Q: What does transition-state theory on rev-vdW-DF2//r²SCAN+rVV10 give for the reaction O-H* + AlMe2(OiPr) → O-AlMe2* + iPrOH (AlMe2(OiPr) = isopropoxodimethylaluminium) at a full inhibitor layer of acetic acid (bound by AcOH + OH* → C2H3O2* + H2O; 3.4 per nm²) on amorphous SiO₂ with 4.1 OH/nm² (surface cell area 1.45 nm², p = 10 Pa) (remark: not checked against measurements; one patch of a glass that a learned potential made; the slab has a lower form; with estimated vibrations)?
A: The Arrhenius Ea of the reaction from the adsorbed state at 250 °C is 0.94 eV, the log10 k_fwd (k_fwd in s⁻¹, adsorbed reactant) at 250 °C is 4.0, the log10 of the reverse rate constant in s⁻¹ at 250 °C is 6.0 and the log10 of the reaction probability per surface collision at 250 °C is -5.2.